DFT results

Task: estimate the r2SCAN+SOC result for Bi<sub>2</sub>Ca<sub>2</sub>O<sub>2</sub>S<sub>3</sub> (space group #12).
Answer: valence spin splitting 0.00 meV, valence spin splitting coefficient α 0.00 eV Å, conduction spin splitting 0.00 meV and conduction spin splitting coefficient α 0.00 eV Å